First-principles data

CrTiHfN3 [Imm2]
functional: r2SCAN+rVV10
density of states within about 0.4 eV of the Fermi level: 0.327 states/eV per atom
spin polarisation near the Fermi level: -16.62 %
largest spin moment on one atom: 2.399 μB

HfSTe, Bi at the Te position (Bi_Te) in a sheet, doped with 14.3% bismuth
functional: DFT (LDA)
density of states within about 0.4 eV of the Fermi level: 0.309 states/eV per atom

CoPt2CuAl8 [Cmmm]
functional: SCAN
density of states within about 0.4 eV of the Fermi level: 0.424 states/eV per atom

AuGaTe2 [P3m1], Zn at the Ga position (Zn_Ga), doped with 25% zinc
functional: DFT (LDA)
density of states within about 0.4 eV of the Fermi level: 0.257 states/eV per atom

spinel LiTi2S4
functional: rVV10
remark: doubtful
density of states within about 0.4 eV of the Fermi level: 0.496 states/eV per atom

AgC [P63/mmc]
functional: DFT-PBEsol
density of states within about 0.4 eV of the Fermi level: 0.309 states/eV per atom

Mo3ReTe8 [Pmm2], neutral Mo-on-Te antisite (site 4 of 4), 24-atom cell
functional: optB88-vdW
density of states within about 0.4 eV of the Fermi level: 0.452 states/eV per atom

ScCo3B2 [P6/mmm]
functional: AM05
density of states within about 0.4 eV of the Fermi level: 0.589 states/eV per atom

Sn3Ge2Si [P3m1], Bi at the Sn position (Bi_Sn) (next to 3 Ge and 1 Sn), 1 out of 12
functional: SCAN
density of states within about 0.4 eV of the Fermi level: 0.133 states/eV per atom

ordered Hf0.5Ti0.5SSe [P2/m], neutral vacant Ti site (Va_Ti), 24-atom supercell
functional: DFT (LDA)
density of states within about 0.4 eV of the Fermi level: 0.445 states/eV per atom

Ti2AlN [Cmcm], neutral N vacancy, under -0.5% of biaxial strain in the (10-10) plane (on the ordered crystal's own axes), 32-atom cell
functional: r2SCAN+rVV10
density of states within about 0.4 eV of the Fermi level: 0.511 states/eV per atom

TaMo3S4Se4 [P3m1]
functional: DFT (LDA)
remark: doubtful: the average over energy may be far from the value at the Fermi level itself, and can even change the other way
density of states within about 0.4 eV of the Fermi level: 0.208 states/eV per atom